Simulation summary

| formula | symmetry | system | theory | remark | surface energy [J/m2] |
|---|---|---|---|---|---|
| Li2FeAlO4 | Pc, monoclinic | (100) facet | r2SCAN+U | may be polar | 1.45 |
| K6Bi2O | C2/m | (201) surface | r2SCAN+rVV10 | - | 0.38 |
| Cs2CaSnI6 | P21/c, monoclinic | (101) facet | r2SCAN+rVV10 | - | 0.27 |
| Ir6Pt2B8IBr2 | P-1, triclinic | (001) facet | PBEsol | - | 0.02 |
| Na2BaGeTe4 | I-42m, tetragonal | (100) facet | r2SCAN+rVV10 | - | 0.36 |
| Cd2Be3Se5 | C2, monoclinic | (30-1) facet | r2SCAN+rVV10 | - | 0.55 |
| Y3Ni11 | Fm-3m, cubic | (311) facet | r2SCAN | - | 1.64 |
| BaSrI4 | P2/m | (001) surface | r2SCAN+rVV10 | - | 0.07 |
| Co3Ni2Pd | C2/m, monoclinic | (131) facet | r2SCAN | - | 1.98 |
| Pb3SnTe4 | Pmm2, orthorhombic | (121) facet | r2SCAN+rVV10 | - | 0.41 |
| Ba2Cu3Ag14 | R-3m | (10-11) surface | r2SCAN | - | 0.80 |
| Be2NiMnAl2O8 | P21/c, monoclinic | (001) facet | r2SCAN+U | may be polar | 1.92 |
| Zn5Ga16Si3As24 | P2 | (113) surface | r2SCAN | - | 0.73 |
| Th2TiO6 | C2/c | (310) surface | r2SCAN | perhaps lowered by a distortion | 1.01 |
| Co2SiP | P21/m, monoclinic | (001) facet, spin polarisation off | r2SCAN | - | 2.12 |
| NaCoGa6 | P4/mmm, tetragonal | (102) facet, spin polarisation off | r2SCAN | perhaps lowered by a distortion | 0.83 |
| RuOsTe4 | P212121, orthorhombic | (001) facet | r2SCAN+rVV10 | - | 1.12 |
| LiGdSi2N4 | I-4, tetragonal | (100) facet | r2SCAN | - | 2.08 |
| Hf2TiO3N2 | Cmc21, orthorhombic | (001) facet | r2SCAN | - | 1.34 |
| Zn2GaPN4 | P21 | (101) surface | r2SCAN | - | 1.51 |
| Ca2AlTaO6 | R-3, rhombohedral | (01-12) facet | r2SCAN | - | 1.42 |
| Sc2AuB3 | P-3m1, trigonal | (0001) facet | r2SCAN | - | 0.76 |
| La4Ga2O | I4/mmm, tetragonal | (101) facet | r2SCAN | perhaps lowered by a distortion | 0.79 |
| Mg2CdSe3 | P-3m1 | (10-11) surface | r2SCAN | - | 0.47 |
| Ti7Nb2N9 | R-3m, rhombohedral | (01-18) facet | r2SCAN | - | 2.01 |
| CuGeP14 | P-1, triclinic | (021) facet | r2SCAN | perhaps lowered by a distortion | 0.21 |
| Cd14SiTe16 | I-42m | (310) surface | r2SCAN+rVV10 | perhaps lowered by a distortion | 0.47 |
| Sr2HfSi8O20 | I422 | (101) surface | r2SCAN | may be polar | 1.85 |
| TiPd4Zn3 | Im-3m, cubic | (211) facet | r2SCAN | - | 1.43 |
| LaIn2 | Imma, orthorhombic | (001) facet | r2SCAN | - | 0.83 |
| Pd3Cu2Au4Sn | Pmmm, orthorhombic | (112) facet | r2SCAN+rVV10 | - | 1.59 |
| Si2ON2 | Imm2 | (100) surface | r2SCAN | - | 1.89 |